## dissociation of adsorbed Rh(PF3) into adsorbed Rh and adsorbed PF3 on Al/Rh-terminated RhAl(110) precovered with 4.0 Al(CH3)/nm², cell cross-section 1.01 nm^2
rev-vdW-DF2 results
remark: this method puts whole depositions too far uphill
surface reaction energy ΔE, each adsorbate in its own cell: -0.26 eV

## c-BAs, Sr substituting for B
DD-RSH-CAM results
remark: this method missed its lab check
upper limit of the stable charge-state range: 1 e
lower limit of the stable charge states: -1 e

## the reaction HfF4(g) + 5 SiHCl3(g) → HfSi(s) + 4 SiCl3F(g) + H2(g) + 3 HCl(g)
r2SCAN+rVV10//rev-vdW-DF2 results
remark: this method missed its lab check, putting depositions too far uphill
ΔE_elec of reaction: 1.89 eV
ΔG_rxn (200 °C, each gas at 1 bar): 0.93 eV
ΔG_rxn (300 °C, each gas at 1 bar): 0.74 eV
ΔG_rxn (400 °C, each gas at 1 bar): 0.55 eV

## gas-phase ion-pair formation e⁻ + Zr(NMe2)2 → Zr(NMe2)⁺ (rearranged) + NMe2⁻ + e⁻
CCSD(T)//ωB97X-D3(BJ) results
remark: not checked against measurements; a ground state's spin is unsure
minimum energy thermochemically required for the reaction at 0 K: 9.20 eV

## zinc-blende InP, In-on-P antisite defect, spin magnetic moments of 0 and 1 μB in charge states +4 and +3, respectively
HISS results
remark: one charge is never the lowest (negative U); the carrier changes its orbital on the way; such barriers missed their lab check, and real ones can be far lower
Marcus barrier for electron capture in charge state +4: 0.20 eV
classical thermal barrier for hole capture from the 1D configuration-coordinate model, starting charge state +3: 0.01 eV
Marcus-theory energy barrier to hole capture, initial charge +3: 0.00 eV

## O-adsorbed Nb(110) (θ = 6.5 O/nm², initially adsorbate-free surface), removal of one surface atom as NbO2(g), 0.92 nm^2 surface supercell
rev-vdW-DF2//r2SCAN+rVV10 results
remark: not checked against measurements; an upper bound
energy of removal at the most favourable site found, using surface ligands where any are needed: 8.70 eV

## wurtzite GaN [No. 186], defect pair of Mn substituting for Ga and Sn substituting for Ga, charge 0, spin 5/2, about C1 symmetry, nucleus: Ga with 4 N at 1.90 to 1.96 Å, 3.17 Å from the atom with the most spin, mean of 2 alike
DD-PBE0 on HSE06 geometries results
remark: the isotropic part lacks core polarization
⁶⁹Ga isotropic hyperfine coupling: 9.74 MHz
axial hyperfine coupling constant b of ⁶⁹Ga (with A∥ = a + 2b): 0.63 MHz

## hydroxylated m-HfO2(001) at a bridging OH coverage of 7.6 nm⁻², F atom (bonded to Mo; F-Mo 1.85 Å; one of 3 alike) of intact adsorbed MoF6, surface concentration Γ = 0.95 nm⁻²
r2SCAN on r2SCAN+rVV10 geometries results
remark: at best metastable, as a reacted form is lower; less sure, as electrons probably drifted into a level that the hole pulls down
Bader atomic charge q(F) in the core-hole final state, hole charge counted: 0.06 e
Bader electron gain ΔN of the adsorbate in response to core ionization (overestimates the transferred charge): 0.35

## surface reaction Si2Cl6* → SiCl2SiCl3* + Cl* over NiSi(111) (Ni/Si termination) at an iPr-amd coverage of 1.3 per nm², 1.54 nm² cell, iPr-amd: N,N'-diisopropylacetamidinate
harmonic transition-state theory on r2SCAN+rVV10//rev-vdW-DF2 results
remark: the same calculation in rev-vdW-DF2 missed its lab check on clean surfaces' barriers; may be too fast, as any rise to the separated fragments isn't counted
log10(kf/s⁻¹) at 200 °C: 7.3
log10(kf/s⁻¹) at 300 °C: 8.4
log10(kf/s⁻¹) at 400 °C: 9.1
log10 of the reactive sticking coefficient at 300 °C, neglecting site blocking by the layer: -3.3

## SiH adsorbed on the Si-terminated Mo3Si(110) surface precovered with 14.8 Si atoms/nm², cell cross-section 1.35 nm^2
optB88-vdW//rev-vdW-DF2 results
remark: the same calculation in rev-vdW-DF2 missed its lab check on clean surfaces; an adsorbed state may be short-lived; the layer has a lower arrangement that the search missed
ΔEf [SiH4(g)/H2(g) reference]: 0.19 eV
change in adsorbate binding energy from the clean surface (positive = weakened, negative = strengthened): 0.74 eV

## diamond-cubic Ge [No. 227], Fe in an interstitial position, at the measured lattice, charge +1, spin 3/2, about C3v symmetry, nucleus: Ge with 4 Ge at 2.44 to 2.45 Å, 4.75 Å from the atom with the most spin, mean of 3 alike
r2SCAN on HSE06 geometries results
remark: the isotropic part lacks core polarization
isotropic component of the germanium-73 hyperfine tensor: -1.68 MHz
uniaxial part (A∥ − A_iso)/2 of the Ge-73 hyperfine tensor: -0.17 MHz

## MoSi2 [No. 139], Sn_i diffusion
optB86b-vdW on r2SCAN geometries results
remark: not checked against measurements
migration barrier within the (001) plane: 2.54 eV

## Ti2CN [No. 141], Nb diffusion via vacancies, atomically ordered alloy, impurity substituting for titanium and paired with a vacant titanium site
r²SCAN results
remark: this method missed its lab check; diffusion in real samples may be far faster
diffusion activation energy at the equilibrium vacancy concentration, bulk Ti reference: 10.18 eV

## reaction Rh(cod)(Cp)* → Rh(cod)* + (Cp)* on Rh(211) precovered with 7.9 O per nm², 1.78 nm² cell, cod: 1,5-cyclooctadiene
harmonic transition-state theory on r2SCAN+rVV10//rev-vdW-DF2 results
remark: the same calculation in rev-vdW-DF2 missed its lab check on clean surfaces' barriers; the layer rearranges into a higher form than its reference, and a lower one may exist; the slab's lower magnetic state isn't used; may be too fast, as any rise to the separated fragments isn't counted
log10 of the reactive sticking coefficient at 300 °C, neglecting site blocking by the layer: 0.0

## (0001) face of 4H-SiC with each surface silicon capped by a single OH group, gain peak (mostly the O-H stretch of weakly hydrogen-bonded OH bonded to Mo and Si; the higher in wavenumber of 2 such) in the infrared difference spectrum (after less before, reacting groups only, field normal to the surface, 20 cm-1 line width) of the step O-H* + MoO2Cl2 → O-MoO2Cl* + HCl, supercell cross-section 1.0 nm²
r2SCAN+rVV10 results
remark: an idealized termination; the product may have lower forms
harmonic vibrational frequency: 3604 cm-1

## hydroxylated (0001) surface of α-Al2O3 with a bridging OH coverage of 15.3 per nm², ordered monolayer of the silanetriol C11H27NO3Si (O-H* + R-Si(OH)3 → O-Si(OH)2R* + H2O, R = 11-aminoundecyl), 3.41 molecules/nm², 2 per cell
BEEF-vdW on rev-vdW-DF2 geometries results
remark: not checked against measurements; the silanes aren't cross-linked
per-molecule reaction energy ΔEr (from the uncoated surface and gaseous reactant, ΔEr < 0 favorable): -0.74 eV